| compound | symmetry | method | specific surface energy [J/m²] |
|---|---|---|---|
| (11-1) Rh4Al13 surface | No. 12 | r²SCAN | 1.3 |